Formula, Symmetry, experimental value, Method, Result
K2Mg2Se2S, C2/m, -, r2SCAN+rVV10 shifted to the HSE06 gap, n at 589 nm along the indicatrix axis 51° from the crystallographic c axis 2.02; index of refraction at 589 nm along a principal axis tilted 18° from a 2.03; RI at 589 nm (along b) 2.04
C9H11AlO2S, P-1, -, r2SCAN+rVV10 shifted to the HSE06 gap, refractive index for 589 nm light polarised at an angle of 36° to the b-axis 1.64; n at 589 nm along the indicatrix axis 43° from the crystallographic c axis 1.73; index of refraction at 589 nm along a principal axis tilted 37° from a 1.86
beryllium telluride, P4_2/mnm, BeTe (F-43m): refractive index 2.65 (at 589 nm), r2SCAN shifted to the HSE06 gap, ordinary-ray index of refraction at a wavelength of 589 nm 2.72; refractive index n in the crystallographic c direction at λ = 589 nm 2.65
Re3HS4, C2/m, -, r2SCAN shifted to the HSE06 gap, RI at 589 nm (along b) 3.20; index of refraction at 589 nm along a principal axis tilted 6° from a 3.30; index of refraction at 589 nm almost perpendicular to the ab-plane 3.59